First-principles data

Co4Y2Si3P in P4mm / PBEsol / total magnetic moment per atom: 0.07 μ_B/atom
Ni3In in P63/mmc, -0.8% uniaxial strain along [0001] / PBEsol / total magnetic moment per atom: 0.12 μ_B/atom
GdOH in R-3m, at the lattice parameters of AcOH / HSE06 / total magnetic moment per atom: 2.33 μ_B/atom
RhCoMnHf in F-43m / WC / total magnetic moment per atom: 1.24 μ_B/atom
Cu2CoI4 in Fmm2, +2.25% biaxial strain in the (001) plane, other dimensions held / HSE06 / total magnetic moment per atom: 0.00 μ_B/atom
Nb3MnSi2Sn2 in P-6m2, at the lattice parameters of Nb3TiSi2Sn2 / PBEsol / total magnetic moment per atom: 0.24 μ_B/atom
RuMnYGe2 in I-4m2 / r2SCAN / total magnetic moment per atom: 0.57 μ_B/atom
SrPb3V2O8 in Amm2 / v2-sregTM / total magnetic moment per atom: 0.14 μ_B/atom
Pt2RhFe5 in P3m1 / r2SCAN / total magnetic moment per atom: 2.03 μ_B/atom
double perovskite ReMgSr2O6 / r2SCAN / total magnetic moment per atom: 0.10 μ_B/atom
CoGaF6 in R-3, +0.75% strain applied along the [0001] axis / r2SCAN / total magnetic moment per atom: 0.50 μ_B/atom
Cu4AgDy in F-43m / LDA+U (remark: doubtful: the run may have ended in a false, metastable or unconverged electronic or spin state) / total magnetic moment per atom: 0.76 μ_B/atom [measured: saturation moment per atom = 1.47 μB (AuBe5 type, polycrystal, 4.2 K, extrapolated to infinite field, Faraday magnetization)]
VMo3S3Se5 in P3m1 / r²SCAN+D3(BJ) / total magnetic moment per atom: 0.08 μ_B/atom
VTaHf5C3 in P3m1, under an applied pressure of 3 GPa / WC / total magnetic moment per atom: 0.11 μ_B/atom
PtVS3Se in Pm / rev-vdW-DF2 / total magnetic moment per atom: 0.16 μ_B/atom
Al4CoU in P-62m, +1% strain applied along the [0001] axis / r2SCAN (remark: doubtful) / total magnetic moment per atom: 0.37 μ_B/atom
Ni4Co3Hf2 in C2/m, biaxially strained by -0.8% in the (010) plane / PBEsol / total magnetic moment per atom: 0.29 μ_B/atom
Cu2TiIn3O6 in C2/m / r2SCAN (remark: doubtful) / total magnetic moment per atom: 0.09 μ_B/atom
NbZr2CrN4 in I-4m2, spin-polarized, FM / LDA / total magnetic moment per atom: 0.35 μ_B/atom
Au3V in Pm-3m, at the lattice parameters of VRh3 / TPSS / total magnetic moment per atom: 0.87 μ_B/atom
Nb2MnPd9 in P4/mmm / PBEsol+SOC / total magnetic moment per atom: 0.42 μ_B/atom
CuAg2F4 in Cmce, biaxially strained by +1% in the (001) plane / PBEsol / total magnetic moment per atom: 0.14 μ_B/atom
OsCoBa2O6 in P4/mmm, P4/mmm chemical order, 67% hetero-pairs / WC / total magnetic moment per atom: 0.39 μ_B/atom
L12 Fe3Pt in Pm-3m, +4.5% uniaxial strain along [110], other dimensions held / PBEsol / total magnetic moment per atom: 2.16 μ_B/atom [measured: unstrained Fe3Pt (Cu3Au (L1_2) type, ordered, Pm-3m): saturation moment per atom = 2.2 μB (extrapolated to 0 K, magnetization)]
IrFe6Nb in P4/mmm / OFR2 / total magnetic moment per atom: 1.74 μ_B/atom
Ni3Co3FeMn in C2/m / vdW-DF2 / total magnetic moment per atom: 1.49 μ_B/atom
Co6Ge5Al in Cmmm / r²SCAN+rVV10 / total magnetic moment per atom: 0.43 μ_B/atom
V2LaO6 in C2/m / PBEsol+U / total magnetic moment per atom: 0.11 μ_B/atom
Pu2Rh2In in P4/mbm / PBEsol+SOC / total magnetic moment per atom: 1.74 μ_B/atom
AgCr2N in Pmmn / HSE12 (remark: not the ground state) / total magnetic moment per atom: 1.39 μ_B/atom
CaReF6 in R-3, -1.6% uniaxial strain along [0001] / HSE06 / total magnetic moment per atom: 0.38 μ_B/atom
AlCuNiCo in P4mm, at the lattice parameters of RuNiCuAl / PBEsol / total magnetic moment per atom: 0.48 μ_B/atom